Calculated properties

crystal & space group & case & observed & theory & remark & result \\
\hline
rhombohedral Cs2Ag3Se2Cl & R-3m & - & - & GGA-PBE & - & mean atomic volume 38.6 Å3/atom \\
tetragonal Pd6CdZn & P4/mmm & - & - & r²SCAN & - & mean atomic volume 15.2 Å3/atom \\
Bi2O3 & Pna21 & - & Bi2O3 (P21/c): cohesive energy 1735.6 kJ/mol (298.15 K, enthalpy of atomisation at 298 K); Bi2O3 (bismite, P21/c): density 9 g/cm³ & r²SCAN & - & density ρ 9.13 g cm⁻³; formation energy with respect to competing phases 58 meV per atom; crystal binding energy relative to isolated atoms 3.84 eV/atom \\
orthorhombic LaCoH3 & Cmcm & - & - & GGA-PBEsol & - & magnetization M 0.00 μB/atom \\
L12 TiCo3 & Pm-3m & - & - & GGA-PBEsol & the magnetic order is undecided & magnetization M 0.16 μB/atom \\
tetragonal LaFe3Ge & P4/nmm & - & - & r²SCAN & - & formation energy from the elements -0.25 eV/atom \\
tetragonal KFeI4 & I41/a & - & - & r²SCAN+U & - & formation energy from the elements -0.75 eV/atom \\
monoclinic NaSrCu2F7 & C2/c & - & - & a study of an altermagnet's splitting in HSE06 (with r²SCAN's k-mesh correction) & from a coarse k-mesh & average altermagnetic spin splitting (HSE06) 0.059 eV \\
trigonal CdMn2O8 & P-3m1 & - & - & r²SCAN+rVV10 & - & magnetization M 0.00 μB/atom \\
tetragonal MoOs5Si4 & P4/mmm & - & - & r²SCAN & - & density ρ 14.70 g cm⁻³; formation energy with respect to competing phases 55 meV per atom; crystal binding energy relative to isolated atoms 6.76 eV/atom; total DOS at the Fermi energy 0.32 per eV per atom \\
tetragonal Nb2Si & I4/mcm & - & - & r²SCAN & - & magnetization M 0.00 μB/atom \\
cubic zirconium (Zr) & Pm-3n & - & - & GGA-PBE & - & magnetization M 0.00 μB/atom \\
Cs2LiAcBr6 & Fm-3m & - & - & r²SCAN+rVV10 & - & formation energy from the elements -2.11 eV/atom \\
cubic Sr2ReTcO6 & Fm-3m & - & - & r²SCAN & - & mean atomic volume 12.5 Å3/atom \\
orthorhombic AgMnF3 & Cmcm & gap: HSE06, wavelength: 589, thickness: 500 & - & r²SCAN+U with independent particles and HSE06's gap, at 589 nm & - & refractive index n at 589 nm (below the direct band gap) 1.69; birefringence at 589 nm (if below the direct band gap) 0.042 \\
hexagonal CsNbCl3 & P63/mmc & - & - & GGA-PBE & - & formation energy from the elements -1.30 eV/atom \\
monoclinic Ti7F27 & C2/m & - & - & r²SCAN+U & - & largest atomic magnetic moment 0.69 Bohr magnetons; magnetization 0.00 T; energy of the lowest non-ferromagnetic order relative to the ferromagnetic state -24 meV per magnetic atom \\
orthorhombic Mn2NiAl & Pmma & - & - & GGA-PBE & - & mean atomic volume 11.9 Å3/atom \\
TaRe3Al4 & P4mm & - & - & r²SCAN & - & mean atomic volume 14.8 Å3/atom \\
La3Ni2B14 & I4/mmm & - & - & r²SCAN & - & mean atomic volume 10.8 Å3/atom \\
orthorhombic TiV2O6 & Pmn21 & double counting: following, kelvin: 600 & - & PBEsol+DMFT at 600 K & - & relative spectral weight of the magnetic ions at the poorer edge of that gap 81 % \\
scheelite thorium germanate & - & - & - & GGA-PBEsol & - & magnetization M 0.00 μB/atom \\
rhombohedral RbSc(CN2)2 & R-3m & - & - & HSE & - & calculated smallest direct band-gap energy Eg,dir 4.09 eV \\
tetragonal silver gallium sulfide & - & - & band gap 2.56 eV & HSE & - & calculated energy band gap 2.23 eV \\